First-principles data

We ran r²SCAN on Ti$_3$W$_3$Ir$_2$ (space group Pmm2, No. 25) ((001) in-plane biaxial strain of +1.2%) and found that its longest Ti bond length in the first coordination shell is 3.121 Å and its ε$_{zz}$ (z normal to the (001) plane) is -0.690 %.
When TiB (space group Pnma) (+1% biaxial strain in the (001) plane) is calculated with PBEsol, the longest Ti bond length in the first coordination shell is 2.518 Å and the ε$_{zz}$ (z normal to the (001) plane) is -0.389 %.
We ran r²SCAN on WTi$_2$VS$_8$ (space group Cmm2, No. 35) ((001) in-plane biaxial strain of +1.2%) and found that its longest Ti bond length in the first coordination shell is 2.517 Å and its ε$_{zz}$ (z normal to the (001) plane) is -0.859 %.
We ran PBEsol on HfZrTi$_2$O$_8$ (space group C222, No. 21) ((001) in-plane biaxial strain of +1.5%) and found that its longest Ti bond length in the first coordination shell is 1.981 Å and its ε$_{zz}$ (z normal to the (001) plane) is -1.795 %.
When Ti$_8$Si$_5$Ge$_3$ (space group C2/m, No. 12) ((100) in-plane biaxial strain of -2%) is calculated with PBE, the longest Ti bond length in the first coordination shell is 3.148 Å and the ε$_{zz}$ (z normal to the (100) plane) is 2.721 %.
When TiWSi$_4$ (space group F222, No. 22) ((001) in-plane biaxial strain of -0.8%) is calculated with PBEsol, the longest Ti bond length in the first coordination shell is 3.173 Å and the ε$_{zz}$ (z normal to the (001) plane) is 0.499 %.
We ran PBEsol on HfTiSi$_4$ (space group Amm2, No. 38) (+1% uniaxial strain parallel to [001]) and found that its longest Ti bond length in the first coordination shell is 2.781 Å and its strain averaged over the two transverse directions is -0.200 %.
When HfZrTi$_2$Ge$_4$Si$_4$ (space group C222, No. 21) (-1.5% uniaxial strain parallel to [010]) is calculated with r²SCAN, the longest Ti bond length in the first coordination shell is 2.960 Å and the strain averaged over the two transverse directions is 0.311 %.
We ran r²SCAN on TiNb$_3$O$_8$ (space group Immm, No. 71) ((001) in-plane biaxial strain of -1%) and found that its longest Ti bond length in the first coordination shell is 1.967 Å and its ε$_{zz}$ (z normal to the (001) plane) is 0.403 %.
We ran PBE on ZrTi$_7$N$_4$ (space group Amm2, No. 38) (-1% uniaxial strain parallel to [001]) and found that its longest Ti bond length in the first coordination shell is 2.114 Å and its strain averaged over the two transverse directions is 0.202 %.
We ran PBEsol on HfTiO4 (space group C2/m) (+3% uniaxial strain along [010]) and found that its longest Ti bond length in the first coordination shell is 2.184 Å and its strain averaged over the two transverse directions is -0.827 %.
We ran PBEsol on ZrTiSi$_4$ (space group F222, No. 22) (+3% uniaxial strain parallel to [001]) and found that its longest Ti bond length in the first coordination shell is 2.879 Å and its strain averaged over the two transverse directions is -0.443 %.
We ran PBEsol on Hf$_2$ZrTi$_3$N$_6$ (space group Cm, No. 8) ((001) in-plane biaxial strain of +1%) and found that its longest Ti bond length in the first coordination shell is 2.333 Å and its ε$_{zz}$ (z normal to the (001) plane) is -0.680 %.
When TiNbMo2 (space group Imm2) (-1.5% biaxial strain in the (001) plane) is calculated with PBE, the longest Ti bond length in the first coordination shell is 3.191 Å and the ε$_{zz}$ (z normal to the (001) plane) is 1.515 %.
When TiSnS$_4$ (space group Imma, No. 74) (+1% uniaxial strain parallel to [010]) is calculated with PBE, the longest Ti bond length in the first coordination shell is 2.491 Å and the strain averaged over the two transverse directions is -0.258 %.
When PbTiO$_3$ (space group Amm2, No. 38) ((001) in-plane biaxial strain of +2%) is calculated with PBE, the longest Ti bond length in the first coordination shell is 2.019 Å and the ε$_{zz}$ (z normal to the (001) plane) is -1.226 %.
When HfTi$_3$Si$_4$ (space group Pm, No. 6) ((001) in-plane biaxial strain of +1%) is calculated with PBEsol, the longest Ti bond length in the first coordination shell is 2.808 Å and the ε$_{zz}$ (z normal to the (001) plane) is -0.852 %.
When Zr$_4$Ti$_3$N$_7$ (space group C2/m, No. 12) ((001) in-plane biaxial strain of -2%) is calculated with PBEsol, the longest Ti bond length in the first coordination shell is 2.197 Å and the ε$_{zz}$ (z normal to the (001) plane) is 1.494 %.
We ran PBEsol on Ti$_3$Ni$_3$Al$_2$ (space group Pm, No. 6) (+1% uniaxial strain parallel to [001]) and found that its longest Ti bond length in the first coordination shell is 3.110 Å and its strain averaged over the two transverse directions is -0.272 %.
When TiSi2O6 (space group C2) (+1% uniaxial strain along [010]) is calculated with r²SCAN, the longest Ti bond length in the first coordination shell is 1.810 Å and the strain averaged over the two transverse directions is -0.019 %.
When TaTi$_2$C$_3$ (space group Immm, No. 71) is calculated with PBE, the longest Ti bond length in the first coordination shell is 2.200 Å.
We ran PBE on TiSiO$_4$ (space group C2, No. 5) ((100) in-plane biaxial strain of +1%) and found that its longest Ti bond length in the first coordination shell is 1.823 Å.
We ran PBEsol on TiIr$_3$O$_8$ (space group Cmmm, No. 65) (+1% uniaxial strain parallel to [001]) and found that its longest Ti bond length in the first coordination shell is 1.964 Å and its strain averaged over the two transverse directions is -0.390 %.
We ran PBEsol on TiNiGe$_2$ (space group Pmn2$_1$, No. 31) (-2.25% uniaxial strain parallel to [100]) and found that its longest Ti bond length in the first coordination shell is 2.644 Å and its strain averaged over the two transverse directions is 1.065 %.
We ran PBE on Ti$_3$PtSi$_4$ (space group P2$_1$/m, No. 11) (+2.4% uniaxial strain parallel to [100]) and found that its longest Ti bond length in the first coordination shell is 2.926 Å and its strain averaged over the two transverse directions is -0.846 %.
We ran PBEsol on HfTiSi$_2$ (space group P2$_1$/m, No. 11) (-2.4% uniaxial strain parallel to [001]) and found that its longest Ti bond length in the first coordination shell is 2.805 Å and its strain averaged over the two transverse directions is 0.703 %.
We ran PBE on NbWTi₂O₈ (space group #44) ([010] axis strained uniaxially by +1%) and found that its longest Ti bond length in the first coordination shell is 2.064 Å and its strain averaged over the two transverse directions is -0.191 %.
We ran r²SCAN on Ti3MoAl8 (space group Amm2) (-0.75% uniaxial strain along [100]) and found that its longest Ti bond length in the first coordination shell is 3.078 Å and its strain averaged over the two transverse directions is 0.208 %.
When TiTaNbRu$_3$ (space group Amm2, No. 38) is calculated with r²SCAN, the longest Ti bond length in the first coordination shell is 2.689 Å.
We ran r²SCAN on TiIr2NbO8 (space group Cmmm) (at 4 GPa) and found that its longest Ti bond length in the first coordination shell is 1.988 Å and its ΔV/V is -1.456 %.
When WTiMo₂Te₈ (space group #6) ((010) plane strained biaxially by +3%) is calculated with PBE+D3(BJ), the longest Ti bond length in the first coordination shell is 2.982 Å and the ε$_{zz}$ (z normal to the (010) plane) is -1.945 %.
When Ti$_3$W$_9$Al$_4$ (space group C2, No. 5) ((001) in-plane biaxial strain of +0.8%) is calculated with PBE, the longest Ti bond length in the first coordination shell is 3.175 Å and the ε$_{zz}$ (z normal to the (001) plane) is -0.425 %.